r2SCAN meta-GGA predicts that the 13 O atoms (those within 4 Å of the defect) at an O vacancy holding one H (charge -1; as H on metal; the missing O was bonded to 3 In and 1 Ga; nearest metals Ga at 1.9 Å, In at 2.6 Å, In at 2.7 Å, In at 3.1 Å and Ga at 3.2 Å) in a-InGaZnO4 (low density, 5.53 g/cc) (remark: not checked against measurements; a learned potential made the glass; metals trap two of the electrons, and in HSE06 such forms are almost never as stable as charge +1; includes a lasting rearrangement of the glass; without the cell's charged background, about 0.2 eV higher per unit of positive charge) has an initial-state ⟨EB(defect) − EB(no defect)⟩ for the O 1s level of the same atoms of 0.01 eV.